crystal  space group  functional  long-wavelength refractive index  high-frequency dielectric constant ε∞  index of refraction at 589 nm  long-wavelength refractive-index anisotropy  Δn at 589 nm  energy at which direct absorption first reaches 1 per micrometre [eV]
LiBaLaS3  Pnma  r2SCAN+rVV10 shifted to the HSE06 gap  2.32  5.39  2.44  0.022  0.031  3.22